{"formula": "bare TiN(100) surface", "case": "reaction RuCpEt(CO)2 → Ru(C5H5)Et(CO)* + CO* (RuCpEt(CO)2 = dicarbonyl(cyclopentadienyl)(ethyl)ruthenium) at a full inhibitor layer of acetic acid (bound by AcOH → C2H3O2* + ½ H2; 5.6 per nm²), 1.78 nm² surface unit cell", "xc": "optB88-vdW//r2SCAN+rVV10", "remark": "not checked against measurements; a product has no bond to the surface, and might desorb; its electronic state is in doubt", "ΔEr for forming the adsorbed products from the non-interacting reactants [eV]": 1.52}